DFT results

With ωB97M-V//ωB97X-D3(BJ), we obtain for the protonolysis reaction InH2(CH3)(g) + H2(g) → InH3(g) + CH4(g) a Eckart tunneling factor at the highest transition state (100 °C) of 12, a Eckart tunneling factor at the highest transition state (200 °C) of 3.5, a Eckart tunneling factor at the highest transition state (300 °C) of 2.2 and a Eckart tunneling factor at the highest transition state (400 °C) of 1.7.

Calculations on the gas-phase reaction of MoOF4 with CH3CH(CH3)OH giving MoO(CH3CH(CH3)O)F3 and HF with ωB97M-V//ωB97X-D3(BJ) yield a Eckart tunneling factor at the highest transition state (100 °C) of 0.90, a Eckart tunneling factor at the highest transition state (200 °C) of 0.91, a Eckart tunneling factor at the highest transition state (300 °C) of 0.92 and a Eckart tunneling factor at the highest transition state (400 °C) of 0.92.

Calculations on the gas-phase abstraction Rh(EtCp)(cod) + H → Rh(cyclo[CH2CH2CHCHCH2CHCHCH])(EtCp) + H2 (cod: 1,5-cyclooctadiene) with ωB97M-V//ωB97X-D3(BJ) yield a Eckart tunneling factor at the highest transition state (100 °C) of 2.9, a Eckart tunneling factor at the highest transition state (200 °C) of 1.9, a Eckart tunneling factor at the highest transition state (300 °C) of 1.6 and a Eckart tunneling factor at the highest transition state (400 °C) of 1.4.

With ωB97M-V//ωB97X-D3(BJ), we obtain for the vapor-phase oxidative addition (OA) step IrH(PF3)3 + Si2H6 → IrH(SiH3)2(PF3)3 a Eckart tunneling factor at the highest transition state (100 °C) of 1, a Eckart tunneling factor at the highest transition state (200 °C) of 1, a Eckart tunneling factor at the highest transition state (300 °C) of 1 and a Eckart tunneling factor at the highest transition state (400 °C) of 1.

Calculations on the protonolysis reaction WBr5(g) + H2O2(g) → W(OOH)Br4(g) + HBr(g) with ωB97M-V//ωB97X-D3(BJ) yield a Eckart tunneling factor at the highest transition state (100 °C) of 1.5, a Eckart tunneling factor at the highest transition state (200 °C) of 1.3, a Eckart tunneling factor at the highest transition state (300 °C) of 1.2 and a Eckart tunneling factor at the highest transition state (400 °C) of 1.1.

Calculations on the gas-phase protonolysis of (EtCp)Rh(CO)2 by HCOOH, giving Rh(HCOO)(CO)2 and EtCpH (EtCpH: 1-ethylcyclopentadiene) with ωB97M-V//ωB97X-D3(BJ) yield a Eckart tunneling factor at the highest transition state (100 °C) of 4.1, a Eckart tunneling factor at the highest transition state (200 °C) of 2.4, a Eckart tunneling factor at the highest transition state (300 °C) of 1.8 and a Eckart tunneling factor at the highest transition state (400 °C) of 1.5.

Calculations on the gas-phase protolysis GaF2I + HI → GaFI2 + HF with ωB97M-V//ωB97X-D3(BJ) yield a Eckart tunneling factor at the highest transition state (100 °C) of 1, a Eckart tunneling factor at the highest transition state (200 °C) of 1, a Eckart tunneling factor at the highest transition state (300 °C) of 1 and a Eckart tunneling factor at the highest transition state (400 °C) of 1.

Calculations on the gas-phase abstraction Mo((CH3)3CN)2(N(CH3)2)2 + H → Mo((CH3)3CN)2(CH3NCH2)(N(CH3)2) + H2 with ωB97M-V//ωB97X-D3(BJ) yield a Eckart tunneling factor at the highest transition state (100 °C) of 2, a Eckart tunneling factor at the highest transition state (200 °C) of 1.6, a Eckart tunneling factor at the highest transition state (300 °C) of 1.4 and a Eckart tunneling factor at the highest transition state (400 °C) of 1.3.